DFT results

bare TiSi2(001) in the C54 phase, reaction Hf(NMe2)4 → Hf(NMe2)3* + NMe2* (Hf(NMe2)4 = tetrakis(dimethylamido)hafnium) at a full inhibitor layer of bis(dimethylamino)dimethylsilane (bound by SiMe2(NMe2)2 → SiC4H12N* + C2H6N*; 1.3 per nm²), less one molecule per cell,, 10 Pa gas pressure, 1.57 nm² cell by transition-state theory on optB88-vdW//r²SCAN+rVV10 (remark: not checked against measurements; the slab has a lower form; with estimated vibrations) → Arrhenius activation energy at 250 °C, relative to the adsorbed state 0.54 eV, common logarithm of the forward reaction rate coefficient (per second, from the adsorbed state) at 250 °C 7.9, log10 of the rate constant of the reverse reaction in s⁻¹ at 250 °C 7.9, lg(r_f / s⁻¹) per site, reverse reaction excluded, T = 250 °C 4.1
amorphous TiO2 with 4.1 OH per nm², reaction O-H* + HfCl4 → O-HfCl3* + HCl at a full inhibitor layer of acetylacetone (enol) (bound by Hacac + OH* → C5H7O2* + H2O; 2.0 per nm²), less one molecule per cell,, 1.46 nm² cell, gas at 10 Pa by transition-state theory on optB88-vdW//r²SCAN+rVV10 (remark: not checked against measurements; one patch of a glass that a learned potential made; with estimated vibrations) → Arrhenius activation energy at 250 °C, relative to the adsorbed state 0.76 eV, common logarithm of the forward reaction rate coefficient (per second, from the adsorbed state) at 250 °C 5.8, log10 of the rate constant of the reverse reaction in s⁻¹ at 250 °C 6.9, −k_B d ln k_des/d(1/T) of the gaseous product at 250 °C 0.41 eV, base-10 logarithm of the product desorption rate constant in s⁻¹ at 250 °C 11.9, log10 of the reaction probability per surface collision at 250 °C 0.0
amorphous Ta2O5 with 4.7 OH/nm², reaction [C6H5N]H* + Hf(NMe2)4 → [C6H5N]Hf(NMe2)3* + HNMe2 (Hf(NMe2)4 = tetrakis(dimethylamido)hafnium) at a full inhibitor layer of aniline (bound by aniline + OH* → C6H6N* + H2O; 3.9 per nm²), 10 Pa gas pressure, 1.27 nm² cell by transition-state theory on ωB97M-V//r²SCAN+rVV10 (remark: not checked against measurements; from a constrained structure, not a true saddle; one patch of a glass that a learned potential made; the slab has a lower form; with estimated vibrations) → Arrhenius activation energy at 250 °C, relative to the adsorbed state 1.30 eV, common logarithm of the forward reaction rate coefficient (per second, from the adsorbed state) at 250 °C -4.0, log10 of the reaction probability per surface collision at 250 °C -15.8
clean Ru(0001), reaction NMe3 → C3H8N* + H* (by C-H scission; NMe3 = trimethylamine), 10 Pa gas pressure, 1.01 nm² cell by transition-state theory on rev-vdW-DF2//r²SCAN+rVV10 (remark: this method missed its lab check on sticking probabilities) → Arrhenius activation energy at 250 °C, relative to the adsorbed state 0.52 eV, common logarithm of the forward reaction rate coefficient (per second, from the adsorbed state) at 250 °C 7.9, log10 of the rate constant of the reverse reaction in s⁻¹ at 250 °C 3.7, log10 of the reaction probability per surface collision at 250 °C 0.0
clean W(110), reaction acetone → C3H5O* + H* (by C-H scission), 10 Pa gas pressure, 1.13 nm² cell by transition-state theory on r²SCAN+rVV10 (remark: this method missed its lab check on sticking probabilities; the adsorbed molecule has a nearly broken bond) → Arrhenius activation energy at 250 °C, relative to the adsorbed state 0.34 eV, log₁₀ of the Arrhenius prefactor for the surface reaction starting from the adsorbed state, in s⁻¹, at 250 °C 13.2, common logarithm of the forward reaction rate coefficient (per second, from the adsorbed state) at 250 °C 9.9
amorphous SiO2 with 4.1 OH/nm², reaction O-H* + LaCp3 → O-La(C5H5)2* + CpH (LaCp3 = tris(cyclopentadienyl)lanthanum), 10 Pa gas pressure, 1.45 nm² cell by transition-state theory on HSE06-D3(BJ)//r²SCAN+rVV10 (remark: r2SCAN+rVV10 missed its lab check on sticking probabilities; one patch of a glass that a learned potential made; the slab has a lower form) → Arrhenius activation energy at 250 °C, relative to the adsorbed state 0.67 eV, common logarithm of the forward reaction rate coefficient (per second, from the adsorbed state) at 250 °C 6.0, log10 of the rate constant of the reverse reaction in s⁻¹ at 250 °C 4.9, log10 of the reaction probability per surface collision at 250 °C 0.0
clean Cu(111), reaction [C4H9S]* + MoO2Cl2 → Cl* + [C4H9S]MoO2Cl at a full inhibitor layer of butanethiol (bound by BuSH → C4H9S* + ½ H2; 6.1 per nm²), 10 Pa gas pressure, 1.48 nm² cell by transition-state theory on optB88-vdW//r²SCAN+rVV10 (remark: not checked against measurements; a lower path may exist; from a constrained structure, not a true saddle; with estimated vibrations) → Arrhenius activation energy at 400 °C, relative to the adsorbed state 2.31 eV, common logarithm of the forward reaction rate coefficient (per second, from the adsorbed state) at 400 °C -5.1, log10 of the reaction probability per surface collision at 400 °C -17.8
amorphous WO3 with 4.1 OH per nm² (a model of tungsten's native oxide), reaction O-H* + Ru(tmm)(CO)3 → O-Ru(CO)3(tmm·H)* (Ru(tmm)(CO)3 = tricarbonyl(trimethylenemethane)ruthenium) at a full inhibitor layer of butylphosphonic acid (bound by BuPO3H2 + OH* → PC4H10O3* + H2O; 1.4 per nm²), 1.46 nm² cell, gas at 10 Pa by transition-state theory on r²SCAN+rVV10 (remark: not checked against measurements; one patch of a glass that a learned potential made; with estimated vibrations) → Arrhenius activation energy at 250 °C, relative to the adsorbed state 0.66 eV, log₁₀ of the Arrhenius prefactor for the surface reaction starting from the adsorbed state, in s⁻¹, at 250 °C 12.6, common logarithm of the forward reaction rate coefficient (per second, from the adsorbed state) at 250 °C 6.2, log10 of the rate constant of the reverse reaction in s⁻¹ at 250 °C 4.3, lg(r_f / s⁻¹) per site, reverse reaction excluded, T = 250 °C -1.1